Task: estimate the HISS result for an Y(La) center in hexagonal lanthanum sesquioxide in #164 (total spin moment of 0 μB in the 0 charge state and 1 μB in the -1 charge state) (remark: the host also self-traps holes; such values missed their lab check).
Answer: vertical emission energy for radiative hole capture at charge state -1 4.67 eV

Q: What does HSE06 give for interstitial B in monoclinic HfO2 in P21/c (in its lowest form at each charge) (remark: not checked against measurements)?
A: The trace of the relaxation volume tensor for q = +3, EF at the VBM is 7.1 Å3, the relaxation volume ΔV_rel of the +3 charge state, Fermi energy at the conduction band edge is 7.2 Å3, the biaxial strain coefficient of the formation energy ((001) plane, tensile strain positive) in charge state +3, Fermi energy at the valence-band maximum is 9 meV/% and the ∂E_form/∂ε for [100] uniaxial loading with free lateral relaxation, tensile strain positive, charge +3, Fermi energy at the VBM is 83 meV/%.

Q: What does LAK + defect scattering theory give for a Si(Ni) center in dinickel silicide (Ni2Si) in #62 (Ni 4c site with nearest-neighbor Si at 2.29 Å) (remark: not checked against measurements)?
A: The Tr(Δρ0)/(3c) (c → 0) is 21.3 μΩ cm per at.%.

Q: What does r²SCAN give for an In atom (bonded to 5 O; to 4 O without the defect; 3.46 Å from the defect) at interstitial H (charge +1; as a hydroxyl; nearest metals In at 2.7 Å, In at 2.8 Å, In at 3.1 Å, In at 3.2 Å and In at 3.2 Å) in amorphous In2O3 (remark: such values missed their lab check, which had only other elements; a learned potential made the glass; includes a lasting rearrangement of the glass; the sign means little, as η is near 1)?
A: The ¹¹⁵In NQCC (C_Q) is -259 MHz and the electric-field-gradient (EFG) asymmetry η is 0.93.

Q: What does r²SCAN+rVV10 give for a surface Ru atom (bonded to 6 Al and 4 Ru, and to C of the adsorbate; 0.1 Å above the adsorbate-free surface's top heavy atom; one of 2 alike) beside reacted tricarbonyl(2,3-dimethylbutadiene)ruthenium (split into C8H10O2Ru (on Al and Ru) and CO (on Ru)) on bare RuAl(110) (coverage 1.00 per nm²) (remark: other products may be lower)?
A: The Ru-Al bond length (min) is 2.55 angstrom, the longest Ru–Al bond is 2.65 angstrom, the Ru-Ru bond length (min) is 2.93 angstrom, the longest Ru-Ru bond distance is 3.02 angstrom and the distance from surface Ru to the bonded C atom of the adsorbate is 2.06 angstrom.

Q: What does r²SCAN on PBEsol geometries give for Mg on Al's site at the 1/2⟨110⟩ 60° dislocation in Al in Fm-3m (Burgers vector 1/2⟨110⟩, line along ⟨110⟩, glide plane (111), one defect per 8.5 Å of line) (remark: this method missed its lab check)?
A: The defect–dislocation binding energy, positive for attraction is 0.21 eV.

Q: What does rev-vdW-DF2 give for cyclo[CH2CH2CH2CH2CH2CH2] adsorbed on Al-terminated Al3Ti(110)?
A: The intra-adsorbate C–C bond length is 1.53 angstrom.

Task: estimate the r²SCAN on HSE06 geometries result for O(C)–V(Si) in β-carborundum (3C polytype, charge +1, spin 3/2, about C3v symmetry, nucleus: Si with 4 C at 1.84 to 1.89 Å, 1.84 Å from the atom with the most spin, mean of 6 alike) (remark: a state with opposed spins is lower; not HSE06's ground state).
Answer: local spin population from Voronoi analysis 0.007 electrons

Task: estimate the ωB97X-D3(BJ) result for the reactant complex of the gas-phase protolysis NiCp2 + N2H4 → Ni(NH2NH)Cp + CpH (spin multiplicity 3).
Answer: hydrogen–carbon distance for the bond that the reaction forms 2.74 angstrom and Mayer bond order of the H–C bond formed in the reaction 0.00

Task: estimate the r²SCAN result for polar orthorhombic (Pca21) ZrO2 with Lu on 6.25% of the cation sites and compensating vacancies on 1.56% of the O sites ((001) film at -2% biaxial strain, one quasi-random Zr30Lu2O63 cell, single domain, axis 1 the long one and 3 along the polarization as counted from fluorite) (remark: not checked against measurements; functionals disagree widely).
Answer: piezoelectric coefficient e33 -0.59 C m⁻²

Task: estimate the ωB97M-V//ωB97X-D3(BJ) result for cleavage of the SnBr3–I bond in gas-phase SnBr3I (remark: not checked against measurements).
Answer: bond strength (BDE, 0 K) 2.27 eV

Q: What does a collision-limit estimate on CCSD(T)//PBE0-D3(BJ) give for the gas-phase reaction Se(NMe2) → Se + NMe2 (remark: not checked against measurements)?
A: The upper bound on log10(k∞/s⁻¹) at 200 °C is -9.7, the upper bound on log10(k∞/s⁻¹) at 300 °C is -5.1 and the upper bound on log10(k∞/s⁻¹) at 400 °C is -1.9.